Computed values

formula & symmetry & system & theory & remark & overall reaction energy per atom removed [eV] \\
\hline
bulk AlF₃ crystal & R-3c & etch reaction AlF3(s) + 2 NMe3(g) → AlF3(NMe3)2(g) & ωB97M-V//r2SCAN+rVV10 & only r2SCAN+rVV10 has a lab check's verdict & 0.14 \\